Simulation summary

We ran r²SCAN+rVV10 on one H2S molecule on free-standing monolayer h-BN with a 16-atom hole (four rings, fused as in pyrene) whose 10 rim atoms each carry one H (the relaxed defect's two sides differ, and one is called the upper, in its physisorption well on the upper side) and found that its height of its centre of mass above the sheet's mid-plane is 0.22 Å, its in-plane distance from the molecule's centre of mass to the defect centre is 0.80 Å, its acute angle between the line from the molecule's S to the mean of its H and the sheet's normal is 57 degrees, its QTAIM charge of the molecule is 0.03 e, its nearest guest–sheet H–H distance is 2.70 Å and its minimum molecule–sheet distance d(S_mol–H_sheet) is 2.86 Å.